First-principles data

With r²SCAN, we obtain for gadolinium cobalt boride (GdCo₃B₂) [P6/mmm, #191] a shear elastic modulus of 134 GPa and a Young's modulus of 330 GPa. With r2SCAN+D4, we obtain for Sc₄GeTe₄ [C2/m, #12] a shear elastic modulus of 36 GPa and a Young's modulus of 86 GPa. With r²SCAN, we obtain for yttrium gold germanide (Y₄Au₃Ge) [Pmm2, #25] a shear elastic modulus of 31 GPa and a Young's modulus of 82 GPa. Calculations on manganese molybdenum oxide (Mn₂Mo₃O₈) [P6₃mc, #186] with r²SCAN yield a shear elastic modulus of 62 GPa and a Young's modulus of 167 GPa. Calculations on calcium gallium germanide (CaGaGe) [P6₃/mmc, #194] with r²SCAN yield a shear elastic modulus of 38 GPa and a Young's modulus of 93 GPa. With r2SCAN+rVV10, we obtain for strontium platinum silicide (SrPtSi) [P2₁3, #198] a shear elastic modulus of 31 GPa and a Young's modulus of 83 GPa. With r²SCAN, we obtain for intermetallic Ti₂MnFe₃ [P6₃/mmc, #194] a shear elastic modulus of 84 GPa and a Young's modulus of 205 GPa. With r²SCAN, we obtain for lanthanum gold antimonide (La₃Au₃Sb₄) [I4̄3d, #220] a shear elastic modulus of 40 GPa and a Young's modulus of 102 GPa. Calculations on TiKPSe₅ [C2/m, #12] with r2SCAN+rVV10 yield a shear elastic modulus of 8 GPa and a Young's modulus of 22 GPa. Calculations on stannite SnCdCu₂Se₄ with r2SCAN+rVV10 yield a shear elastic modulus of 21 GPa and a Young's modulus of 57 GPa. Calculations on yttrium copper tungsten oxide (YCuW₂O₈) [P2/c, #13] with r2SCAN+rVV10 yield a shear elastic modulus of 37 GPa and a Young's modulus of 99 GPa. Calculations on platinum aluminum oxide (PtAlO₄) [I4₁md, #109] with r²SCAN yield a shear elastic modulus of 115 GPa and a Young's modulus of 299 GPa. Calculations on terbium rhodium germanide (Tb₃RhGe₃) [C2/m, #12] with r²SCAN yield a shear elastic modulus of 57 GPa and a Young's modulus of 143 GPa. With r2SCAN+rVV10, we obtain for Ba6Rh2Ag [C2/m] a shear elastic modulus of 6 GPa and a Young's modulus of 16 GPa. With r²SCAN, we obtain for magnesium nickel silicide (Mg₃NiSi₃) [C2/m, #12] a shear elastic modulus of 39 GPa and a Young's modulus of 101 GPa. With r2SCAN+U, we obtain for calcium manganese tin oxide (CaMnSnO₄) [Pmc2₁, #26] a shear elastic modulus of 60 GPa and a Young's modulus of 157 GPa. Calculations on intermetallic MnIr₂Al₄ [R3̄m, #166] with r²SCAN yield a shear elastic modulus of 86 GPa and a Young's modulus of 220 GPa. Calculations on Ti6ON2 [Pnnm] with r²SCAN yield a shear elastic modulus of 116 GPa and a Young's modulus of 294 GPa. With r2SCAN+rVV10, we obtain for Co₃Cr₄P₆O₂₄ [P1̄, #2] a shear elastic modulus of 73 GPa and a Young's modulus of 189 GPa. Calculations on palladium selenide (Pd₂Se) [Pnma, #62] with r²SCAN yield a shear elastic modulus of 16 GPa and a Young's modulus of 46 GPa. With r²SCAN, we obtain for iron iridium oxide (FeIrO₄) [P2/c, #13] a shear elastic modulus of 92 GPa and a Young's modulus of 237 GPa. Calculations on strontium arsenide (Sr₂As) [I4/mmm, #139] with r2SCAN+rVV10 yield a shear elastic modulus of 26 GPa and a Young's modulus of 62 GPa. Calculations on iron aluminum germanide (Fe₄AlGe) [C2/m, #12] with r²SCAN yield a shear elastic modulus of 71 GPa and a Young's modulus of 184 GPa. With r²SCAN, we obtain for lanthanum gallium oxide (La₄Ga₂O₉) [P2₁/c, #14] a shear elastic modulus of 49 GPa and a Young's modulus of 129 GPa. With r²SCAN, we obtain for intermetallic VMnCoGa [F4̄3m, #216] a shear elastic modulus of 88 GPa and a Young's modulus of 199 GPa. With r²SCAN, we obtain for LiCa3Si2N5 [C2/c] a shear elastic modulus of 69 GPa and a Young's modulus of 172 GPa. Calculations on potassium lithium indium arsenide (K₂LiInAs₂) [Cmce, #64] with r²SCAN yield a shear elastic modulus of 18 GPa and a Young's modulus of 44 GPa. With r2SCAN+rVV10, we obtain for intermetallic CsHg₃Bi [I4mm, #107] a shear elastic modulus of 8 GPa and a Young's modulus of 23 GPa. Calculations on silver tin telluride (Ag₃SnTe₃) [R3̄, #148] with r²SCAN yield a shear elastic modulus of 6 GPa and a Young's modulus of 16 GPa. Calculations on NdK₂As₅O₁₅ [Cc, #9] with r²SCAN yield a shear elastic modulus of 17 GPa and a Young's modulus of 44 GPa. Calculations on intermetallic SrCuBi [P6₃/mmc, #194] with r2SCAN+rVV10 yield a shear elastic modulus of 34 GPa and a Young's modulus of 82 GPa. With r²SCAN, we obtain for TiGeO₄ [P4̄2₁m, #113] a shear elastic modulus of 131 GPa and a Young's modulus of 333 GPa.